Within transition-state theory on optB88-vdW//r²SCAN+rVV10 (no better than guessing on published processes), the initial uptake of tetrakis(dimethylamido)hafnium after the inhibitor butanal (100 Pa; a full layer wherever it stays) on clean W(110) compared with amorphous HfO2 with an OH density of 6.7 nm⁻² (gas-phase precursor at a pressure of 10 Pa) (remark: r2SCAN+rVV10 missed its lab check on sticking probabilities; first steps on ideal surfaces, not a film's selectivity; one patch of a glass that a learned potential made; this approach missed its lab check on selectivity; uptake on HfO2 is rough; uptake on W(110) may be too high) is found to have a log10 of the ratio of the uptake rate on W(110) to that on HfO2 at 150 °C of -16.1, a log10 of the ratio of the uptake rate on W(110) to that on HfO2 at 250 °C of -15.1 and a log10 of the ratio of the uptake rate on W(110) to that on HfO2 at 350 °C of -14.3.